Calculated properties

1. the reaction Ru(dmbd)* + O* → Ru(CH3C(CH)C(CH2)CH3)* + OH* on Ru(10-15), dmbd: 2,3-dimethylbutadiene: harmonic transition-state theory on RPBE//rev-vdW-DF2 log10 of the forward rate constant in s⁻¹ (200 °C, per site at unit coverages) -1.2, log10 of the forward rate constant in s⁻¹ (300 °C, per site at unit coverages) 1.3, log10 of the forward rate constant in s⁻¹ (400 °C, per site at unit coverages) 3.1, log10 of the backward rate constant in s⁻¹ (300 °C, per site at unit coverages) 2.7